Simulation summary

cubic intermetallic AuCu2 (Fd-3m, no. 227), on the lattice of MgCu2 / DFT-PBEsol / average nearest-neighbor distance ⟨dNN⟩: 2.595 Å / mean distance d_avg of the 16 nearest atoms from the Au site: 2.910 Å
tetragonal intermetallic Ti2Rh3Co3 (P-4m2, no. 115), +1.5% biaxial strain in the (001) plane, other dimensions held / DFT-PBE / average nearest-neighbor distance ⟨dNN⟩: 2.625 Å / minimum first-shell distance around Ti: 2.610 Å / distance from Ti to its farthest first-shell neighbor: 2.703 Å
orthorhombic Hf4TiC5 (hafnium titanium carbide) (Immm, no. 71), +1.6% biaxial strain in the (100) plane, other dimensions held / DFT-r2SCAN / average nearest-neighbor distance ⟨dNN⟩: 2.297 Å / minimum first-shell distance around Hf: 2.289 Å / distance from Hf to its farthest first-shell neighbor: 2.336 Å
monoclinic InGaN2 (indium gallium nitride) (Cm, no. 8), +1.8% shear strain between [100] and [010] / DFT-PBEsol / average nearest-neighbor distance ⟨dNN⟩: 1.998 Å / minimum first-shell distance around Ga: 1.923 Å / distance from Ga to its farthest first-shell neighbor: 2.015 Å
Hf3VSe8 (hafnium vanadium selenide), 2D sheet, -0.8% biaxial strain in its plane / DFT-PBEsol (remark: doubtful) / average nearest-neighbor distance ⟨dNN⟩: 2.567 Å / vertical distance between the top and bottom atoms: 3.285 Å / minimum first-shell distance around V: 2.519 Å / distance from V to its farthest first-shell neighbor: 2.519 Å
CuAlI4 (copper aluminum iodide), 2D sheet, +0.5% biaxial strain in its plane / DFT-PBE / average nearest-neighbor distance ⟨dNN⟩: 2.785 Å / vertical distance between the top and bottom atoms: 3.326 Å / minimum first-shell distance around Al: 2.728 Å / distance from Al to its farthest first-shell neighbor: 2.845 Å
monoclinic intermetallic Fe3Ni2 (C2/m, no. 12), +2.4% biaxial strain in the (100) plane / DFT-PBEsol (remark: doubtful: the cells may differ in a second way, such as a distortion that only some of them made, so their differences needn't come from the stated change) / average nearest-neighbor distance ⟨dNN⟩: 2.366 Å / minimum first-shell distance around Ni: 2.317 Å / distance from Ni to its farthest first-shell neighbor: 3.136 Å / out-of-plane strain normal to (100): -2.657 %
zirconium ditelluride (ZrTe2), 2D sheet, +6% biaxial strain in its plane / DFT-PBE / average nearest-neighbor distance ⟨dNN⟩: 2.959 Å / vertical distance between the top and bottom atoms: 3.364 Å / minimum first-shell distance around Zr: 2.959 Å / distance from Zr to its farthest first-shell neighbor: 2.959 Å
tetragonal YTi2NbO8 (yttrium titanium niobium oxide) (I-4, no. 82), on the lattice of YSi2NbO8 / DFT-PBEsol / average nearest-neighbor distance ⟨dNN⟩: 1.861 Å / mean distance d_avg of the 4 nearest atoms from the Ti site: 1.821 Å
manganese phosphorus trisulfide (MnPS3), 2D sheet, +1.5% biaxial strain in its plane / DFT-PBE / average nearest-neighbor distance ⟨dNN⟩: 2.175 Å / vertical distance between the top and bottom atoms: 3.216 Å / minimum first-shell distance around S: 2.059 Å / distance from S to its farthest first-shell neighbor: 2.059 Å
trigonal NbSiC2 (P3m1, no. 156), -2.4% biaxial strain in the (0001) plane, other dimensions held / DFT-PBE / average nearest-neighbor distance ⟨dNN⟩: 1.945 Å / minimum first-shell distance around C: 1.889 Å / distance from C to its farthest first-shell neighbor: 2.060 Å
Al2SeS, 2D sheet / DFT-PBE / average nearest-neighbor distance ⟨dNN⟩: 2.378 Å / vertical distance between the top and bottom atoms: 5.051 Å / lattice parameter a: 3.681 Å / b lattice parameter: 19.10 Å / mean distance d_avg of the 4 nearest atoms from the Al site: 2.450 Å